Computed values

At the HSEsol level, SbBr3 (antimony(III) bromide) (P-31m, trigonal) shows a theoretical bandgap of 2.7 eV.
At the HISS level, NiPd4In (Cmmm) (at 6 GPa) (remark: doubtful: it relaxed to a cell whose proportions differ from the given one's by over 8%) shows a theoretical bandgap of 0.0 eV.
According to DD-RSH-CAM, WCl6 (tungsten(VI) chloride) (R-3, rhombohedral) has a theoretical bandgap of 3.7 eV.
According to r2SCAN meta-GGA, CoFe3Si4 (R3, rhombohedral) ((0001) biaxial strain, ε = +1.2%) has a theoretical bandgap of 0.0 eV.